the dissociation of star-shaped C4* into CCC* and C* on Ru(10-15) (star-C4: three bare carbon atoms around a fourth) was studied in optB88-vdW//rev-vdW-DF2 (remark: the same calculation in rev-vdW-DF2 missed its lab check), where its activation barrier relative to the adsorbed reactant equals 0.46 eV.